Computed values

DFT (PBEsol) predicts that monoclinic MgPb2Se4Sn(010) surface [C2/m, monoclinic] (4.2 Å thick layer) has a surface energy σ of 0.25 J/m².
vdW-DF-cx predicts that trigonal Ca2Cu3(11-20) surface [P-3m1, trigonal] (8.2 Å thick layer) has a surface energy σ of 1.17 J/m².
r2SCAN meta-GGA predicts that monoclinic Ag2Cr2S6Sn(010) surface [C2/m, monoclinic] (10.7 Å thick layer) has a surface energy σ of 0.59 J/m².
DFT (PBEsol) predicts that tetragonal Ru5YZr4(110) surface [P4/mmm, tetragonal] (6.9 Å thick layer) has a surface energy σ of 2.29 J/m².
BLYP predicts that cubic AsAuBi(001) surface [P213, cubic] (6.6 Å thick layer) (remark: doubtful: it includes the strain energy of another functional's geometry) has a surface energy σ of 0.07 J/m².
HSE06 hybrid DFT predicts that rhombohedral Nb3Pt2V3(10-10) surface [R32, rhombohedral] (6.1 Å thick layer) (remark: doubtful: it includes the strain energy of another functional's geometry) has a surface energy σ of 2.82 J/m².
r2SCAN meta-GGA predicts that orthorhombic CrIr(100) surface [Pmma, orthorhombic] (12.5 Å thick layer) has a surface energy σ of 2.62 J/m².
MACE-MPA-0 (machine-learned potential) predicts that tetragonal AgBO4Zn2(100) surface [I-42m, tetragonal] (9.5 Å thick layer) has a surface energy σ of 1.15 J/m².
HISS predicts that the (110) surface of NiCuAl2 [Fm-3m] (10.3 Å film) (remark: doubtful: it includes the strain energy of another functional's geometry) has a surface energy σ of 1.52 J/m².
HSE06 hybrid DFT predicts that hexagonal Mg2Rh(10-10) surface [P-62m, hexagonal] (12.9 Å thick layer) (remark: doubtful: it includes the strain energy of another functional's geometry) has a surface energy σ of 1.15 J/m².
PET-OMAD-S (machine-learned potential) gives tetragonal PbTe3(100) surface [P4/nmm, tetragonal] (13.4 Å thick layer) a surface energy σ of 0.27 J/m².
HSEsol gives tetragonal AuMoTi2(110) surface [P4/mmm, tetragonal] (11.3 Å thick layer) (remark: doubtful: it includes the strain energy of another functional's geometry) a surface energy σ of 2.25 J/m².
r2SCAN+D3(BJ)-ATM predicts that monoclinic Au2Ca5(001) surface [C2/c, monoclinic] (11.4 Å thick layer) has a surface energy σ of 0.77 J/m².
DFT (PBEsol) gives the (001) surface of CaZnSn [Pnma] (11.9 Å film) a surface energy σ of 0.95 J/m².
DFT (PBEsol) gives rhombohedral MgRh4Zr3(11-20) surface [R-3m, rhombohedral] (6.8 Å thick layer) a surface energy σ of 1.68 J/m².
r2SCAN+rVV10 gives tetragonal Al2AuCu3(001) surface [I41/amd, tetragonal] (23.0 Å thick layer) a surface energy σ of 2.02 J/m².
vdW-DF3-opt1 predicts that the (101) surface of VWSn [I4/mmm] (12.5 Å film) (remark: doubtful: it includes the strain energy of another functional's geometry) has a surface energy σ of 2.24 J/m².
optB88-vdW gives tetragonal Al3Pt2Rh(110) surface [P4/mmm, tetragonal] (6.2 Å thick layer) (remark: doubtful: it includes the strain energy of another functional's geometry) a surface energy σ of 1.58 J/m².
DFT (PBEsol) gives tetragonal LaPPd2Sb(100) surface [P4/nmm, tetragonal] (4.5 Å thick layer) a surface energy σ of 0.98 J/m².
r2SCAN meta-GGA gives tetragonal CrLi2NaO4(100) surface [I-42m, tetragonal] (7.5 Å thick layer) a surface energy σ of 0.79 J/m².
r2SCAN meta-GGA predicts that monoclinic AsIrSb(001) surface [P21/c, monoclinic] (14.7 Å thick layer) has a surface energy σ of 1.26 J/m².
PET-OMat-S (machine-learned potential) predicts that trigonal Ag3LaSb2(10-10) surface [P-3m1, trigonal] (16.0 Å thick layer) has a surface energy σ of 0.64 J/m².
rev-vdW-DF2 gives orthorhombic GaSb3SnZn(100) surface [Imm2, orthorhombic] (8.8 Å thick layer) (remark: doubtful: it includes the strain energy of another functional's geometry) a surface energy σ of 0.57 J/m².
r2SCAN meta-GGA gives hexagonal GaLaNi2(10-10) surface [P63/mmc, hexagonal] (7.2 Å thick layer) a surface energy σ of 1.64 J/m².